When a (110)-oriented HfZr₄C₄N surface [I4/mmm] (9.3 Å thick film) is calculated with MACE-MPA-0 (machine-learned potential), the surface energy is 1.9 J/m2.

When a neutral tin vacancy defect in ZnSnSiO₅ [Amm2] (supercell of 48 atoms) is calculated with HSE06 (remark: doubtful), the computed widest gap near the Fermi level is 1.235 eV, the computed gap between filled and empty levels is 0.000 eV, the net spin moment of the cell is 2 μB and the largest spin moment on one atom is 0.607 μB.

When a (010)-oriented Ag₂CrGaF₈ surface [Cmmm] (11.4 Å thick film) is calculated with HSE06, the computed band gap is 4.1 eV.

We ran HSE06 on a (112̄0)-oriented TlPtAsO₆ surface [P312] (10.2 Å thick film) and found that its surface energy is 1.4 J/m2.

When iron substituting for silicon in CdI2-type silicon disulfide [P3̄m1] (sublattice concentration 1/9) is calculated with r2SCAN, the net spin moment of the cell is 2 μB and the largest spin moment on one atom is 2.012 μB.

We ran MACE-MPA-0 (machine-learned potential) on Ir₂Rh [P4/mmm] and found that its volume is 14 Å³/atom.

When Sr₂Cu₃O₅ [Cmmm] is calculated with SCAN, the density of states within about 0.4 eV of the Fermi level is 0.256 states/eV per atom.

When Fr₄OCl₂ [I4/mmm] is calculated with PBEsol, the energy of formation is -1.5 eV/atom.

We ran PBEsol on a (001)-oriented Cr₂ZrS₄ surface [C2/m] (10.8 Å thick film) and found that its computed band gap is 0.0 eV.

When a (112̄0)-oriented BaSrPtSi surface [R3m] (10.7 Å thick film) is calculated with HSE06 (remark: doubtful: it includes the strain energy of another functional's geometry), the surface energy is 0.6 J/m2.

We ran MS2 on Hf₂SnSb₃ [P4̄m2] and found that its density of states within about 0.4 eV of the Fermi level is 0.349 states/eV per atom.

When CaAg₂GaS₄ [I4̄2m] is calculated with MACE-MPA-0 (machine-learned potential), the shear modulus (Hill average) is 19.18 GPa, the Young's modulus (Hill average) is 51.35 GPa, the elastic constant C11 is 98.38 GPa, the elastic constant C12 is 54.98 GPa, the elastic constant C13 is 27.77 GPa and the elastic constant C33 is 73.01 GPa.

When the (11-20) surface of MgHg2ZnS4 [R3m] (6.0 Å film) is calculated with HSE06, the computed band gap is 2.6 eV.

We ran HSE06 on a neutral aluminum vacancy defect (site 1 of 4) in WMoCuAl₉ [P312] (supercell of 36 atoms) and found that its density of states within about 0.4 eV of the Fermi level is 0.362 states/eV per atom.

We ran HSE06 on a (100)-oriented LaTeSe₂O surface [P4/nmm] (8.2 Å thick film) and found that its work function is 4.6 eV.

We ran PBEsol on bismuth substituting for zirconium (site 2 of 2) in CaSc₂Zr₃N₆ [P1̄] (sublattice concentration 1/9) and found that its substitution energy is 6.6 eV.

We ran rev-vdW-DF2 on a (110) film of TiNbMnRu (thickness ≈ 9 Å) and found that its work function is 4.7 eV.

When Cr₂MoVN₄ [P6̄m2] is calculated with PBEsol+DMFT, the largest lasting moment of a d shell in the paramagnet is 0.632 μB, the largest instantaneous moment of a d shell is 1.983 μB and the mass enhancement of the quasiparticles is 1.665.

We ran MACE-MPA-0 (machine-learned potential) on La2Ru3RhSi2P2 [C2] and found that its energy of formation is -1.0 eV/atom.

We ran r2SCAN on a neutral titanium vacancy defect (site 3 of 4) in Ti₄TaV₃Si₈ [Pmm2] (32-atom supercell, referenced to the pure elements) and found that its defect formation energy is 1.9 eV.

We ran HSE06 on a (010)-oriented Ca₃PdCu surface [P2₁/m] (4.2 Å thick film) and found that its density of states within about 0.2 eV of the Fermi level is 0.548 states/eV per atom.

We ran rMS-RPBEl on a (100)-oriented ScFeSi surface [P4/nmm] (5.8 Å thick film) (remark: doubtful: it includes the strain energy of another functional's geometry) and found that its surface energy is 2.1 J/m2.

When a (111)-oriented Fr₂TaCl₆ surface [Fm3̄m] (12.0 Å thick film) is calculated with r2SCAN+SOC, the computed band gap is 0.0 eV.

We ran MACE-MPA-0 (machine-learned potential) on La₂Ru₂Ga [C2/c] and found that its volume is 22 Å³/atom.